1. ScNaCs$_{2}$H$_{6}$ (space group Fm-3m): HSE06 calculated band gap 4.2 eV
2. NbSeOF$_{7}$ (space group P1): r2SCAN+D4 calculated band gap 4.8 eV
3. KSiBO$_{4}$ (space group P6$_{3}$): an optimally tuned hybrid calculated band gap 9.4 eV
4. MoSiTe$_{3}$ (space group R-3): r2SCAN+rVV10 calculated band gap 1.3 eV